Zr₄O₂SbS in P6̄m2
functional: SevenNet-l3i5 (machine-learned potential)
remark: doubtful: it relaxed to a cell whose proportions differ from the given one's by over 8%
lowest optical phonon at the zone centre (negative if imaginary): 63.50 cm⁻¹

C4H7BrINTe2 in Cc, at 3 GPa
functional: r²SCAN
mean electron mass: 1.72 m_e